First-principles data

Formula, Symmetry, System, Functional, Result, experimental value
NiTc, P4/mmm, -, r2SCAN meta-GGA, density 10.54 g/cm³; energy above competing phases 127 meV/atom; cohesive energy 5.41 eV/atom; states at Fermi level 0.94 per eV per atom, -
Rh₇Ni₂, P3̄1m, (21̄1̄1) facet, r2SCAN meta-GGA, work function 5.04 eV, -
Sr3(BO3)2, R-3c, -, "diffusion Monte Carlo on cohesion (with LDA's fixed nodes, against r2SCAN)", correction by diffusion Monte Carlo to the cohesive energy -0.10 eV per atom, -
VCaO₂, R3̄m, -, r2SCAN+U+rVV10, bulk modulus 152 GPa, -
Al₃Co₂, P3̄m1, -, r2SCAN meta-GGA, bulk modulus 125 GPa, -
Cd₃Ni, P4₂/mnm, -, r2SCAN meta-GGA, density 8.36 g/cm³; energy above competing phases -22 meV/atom; cohesive energy 2.00 eV/atom; states at Fermi level 0.45 per eV per atom, -
stannite Cu2HgSiTe4, I-42m, -, r2SCAN+rVV10, net magnetic moment 0.00 μB/atom, -
Mo₂AlNaO₈, C2/c, -, HSE06 hybrid DFT, calculated least direct gap 5.43 eV, "optical gap = 4.5 eV (monoclinic, ceramic, diffuse reflectance)"
Ga₃Nb₂Hf₃, P6₃/mcm, (213̄0) facet, r2SCAN meta-GGA, work function 4.19 eV, -
Sn₃CoHf₅, P6₃/mcm, -, r2SCAN meta-GGA, density 11.86 g/cm³; energy above competing phases 18 meV/atom; cohesive energy 5.56 eV/atom; states at Fermi level 0.67 per eV per atom, -
Ti₂PbSrO₆, Amm2, -, r2SCAN meta-GGA, calculated band gap 2.14 eV, Pb0.5Sr0.5TiO3 (alloy): optical gap = 3.55 eV (film)
KIrS2, R-3m, (10-17) surface, r2SCAN meta-GGA, surface energy 0.63 J/m2, -
L21 AlFeCo₂, -, (210) facet, r2SCAN meta-GGA, work function 4.31 eV, -
Hf₃GeO₈, I4̄2m, -, r2SCAN+rVV10, shear modulus 61 GPa; Young's modulus 167 GPa, -
corundum-type Ti₂O₃, -, (0001) facet, r2SCAN meta-GGA, surface energy 1.84 J/m2, -
BiCo₅Y₁₂, Immm, -, r2SCAN meta-GGA, formation energy -0.21 eV/atom, -